Crystal	Space group	System	Theory	Remark	Result
ScNbO4 (scandium niobate)	#31	-2% [001] uniaxial strain	DFT-PBEsol	-	energy relative to the unstrained cell 3.424 meV/atom; uniaxial stress, positive in tension -4.698 GPa
WS2	-	sheet, +0.8% uniaxial strain in its plane, at right angles to a shortest lattice vector	PET-OMat-S (machine-learned potential)	-	energy relative to the unstrained cell 0.673 meV/atom; uniaxial stress, positive in tension 0.972 N/m
TiTaAl6	Cmmm	+3% biaxial strain in the (010) plane, other dimensions held	EAM (force field)	-	energy relative to the unstrained cell 14.56 meV/atom; mean in-plane stress, positive in tension 3.399 GPa
Ni4SiGe3	#6	ε_biax = +2% in the (001) plane	DFT-PBE	doubtful	energy relative to the unstrained cell 7.706 meV/atom
MoWS4	-	two-dimensional crystal, uniaxially strained in-plane by +2%, normal to a shortest lattice vector, remaining dimensions unchanged	Stillinger-Weber (force field)	-	energy relative to the unstrained cell 4.007 meV/atom; uniaxial stress, positive in tension 2.231 N/m
Al2AsSb	#115	ε_biax = +1% in the (001) plane	DFT-r2SCAN	-	energy relative to the unstrained cell 1.626 meV/atom; mean in-plane stress, positive in tension 0.995 GPa
Sn2Ge3Si3	Cm	+2% uniaxial strain along [100], other dimensions held	MACE-MPA-0 (machine-learned potential)	-	energy relative to the unstrained cell 3.519 meV/atom; uniaxial stress, positive in tension 2.216 GPa
GeSi5N8	Pm	+1.5% biaxial strain in the (001) plane	DFT-PBEsol	-	energy relative to the unstrained cell 6.393 meV/atom; mean in-plane stress, positive in tension 6.338 GPa
Cu2WS4	-	sheet, +4% biaxial strain in its plane	DFT-r2SCAN	doubtful	energy relative to the unstrained cell 23.20 meV/atom
SnZnPAs	#24	ε_biax = -2% in the (001) plane	MACE-MPA-0 (machine-learned potential)	-	energy relative to the unstrained cell 5.006 meV/atom; mean in-plane stress, positive in tension -1.622 GPa
SnPbI6	#146	sheared by +2.25% between the [1-100] and [0001] axes	PBE+D3(BJ)	-	energy relative to the unstrained cell 0.352 meV/atom; shear stress 0.121 GPa
W4S7Se	#156	+1.6% [1-100] uniaxial strain	PET-OMat-S+D3(BJ) (machine-learned potential)	-	energy relative to the unstrained cell 3.006 meV/atom; uniaxial stress, positive in tension 3.339 GPa
MoSnLi2O6	#148	(0001)-plane biaxial strain: -4.5%, cell clamped out of plane	PET-OMAD-S (machine-learned potential)	-	energy relative to the unstrained cell 42.53 meV/atom; mean in-plane stress, positive in tension -15.74 GPa
Fe2CoNi	P4/mmm	-2.25% uniaxial strain along [100]	DFT (LDA)	doubtful: it includes the strain energy of another functional's geometry	energy relative to the unstrained cell -5.923 meV/atom
cubic LaAlO3	Pm-3m	+3% uniaxial strain along [111], other dimensions held	DFT-PBEsol	-	energy relative to the unstrained cell 11.50 meV/atom; uniaxial stress, positive in tension 11.49 GPa
alpha-SnSe	Pnma	+3.6% shear strain between [001] and [100]	rev-vdW-DF2	-	energy relative to the unstrained cell 1.540 meV/atom; shear stress 0.496 GPa